Simulation summary

missing O atom with H added, near the boundary of amorphous La2O3 on amorphous SiO2, depth in a-SiO2 = 0.3 Å, relative to interface 1 | HISS (remark: one site in one model; a metastable level in HSE06; includes a wider rearrangement of the stack; its depth differs with its charge; the same calculation in HSE06 missed its lab check) | trap energy ET − EV for the 0/-1 transition, with respect to the a-La2O3 valence band: 4.07 eV